WIr on AlGaAs2(110) / r2SCAN / interface energy: 1.17 J/m²
Immm Rb2PtS2(011) on R-3m Sr2NBr(0001) / r2SCAN+rVV10 / work of separation: 0.20 J/m² / shortest distance across: 3.37 Å / interface dipole: -1.01 eV